First-principles data

When the Ni(2p) photoemission peak of C11b TaNi2 (reference: NiAl, in space group 221) is calculated with r2SCAN meta-GGA, the binding energy from the Fermi level is 852.77 eV, the binding energy shift is -0.03 eV, the initial state part of the shift is 0.10 eV and the screening part of the shift is -0.13 eV. We ran r2SCAN meta-GGA on the Mn(2p) photoemission peak of AgMnIn4S8 [No. 160] (reference: ferromagnetic MnP, in space group 62) and found that its binding energy from the Fermi level is 639.43 eV, its binding energy shift is 0.73 eV, its initial state part of the shift is -0.06 eV and its screening part of the shift is 0.79 eV. We ran r2SCAN meta-GGA on the Si(2p) photoemission peak of η-Fe5Si3 (reference: silicon, in space group 227) and found that its binding energy from the Fermi level is 99.06 eV, its binding energy shift is 0.27 eV, its initial state part of the shift is 0.42 eV and its screening part of the shift is -0.15 eV. We ran HSE06 hybrid DFT on the Sr(3d5/2) photoemission peak of KHg2-type SrAl2 and found that its binding energy from the Fermi level is 132.30 eV. We ran r2SCAN meta-GGA on the Al(2p) photoemission peak of Ti2AlN [No. 194] (reference: aluminium, in space group 225) and found that its binding energy from the Fermi level is 71.98 eV, its binding energy shift is -0.72 eV, its initial state part of the shift is -0.94 eV and its screening part of the shift is 0.22 eV. When the Ge(3d5/2) photoemission peak of Ca2PtGe3 [No. 191] is calculated with HSE06 hybrid DFT, the binding energy from the Fermi level is 28.49 eV. When the Ni(2p3/2) photoemission peak of B2 nickel monoaluminide [No. 221] is calculated with HSE06 hybrid DFT, the binding energy from the Fermi level is 850.78 eV. We ran r2SCAN meta-GGA on the Hf(4f) photoemission peak of Hf3Al3C5 [No. 194] (reference: hafnium, in space group 194) and found that its binding energy from the Fermi level is 14.46 eV, its binding energy shift is 0.26 eV, its initial state part of the shift is -0.17 eV and its screening part of the shift is 0.44 eV.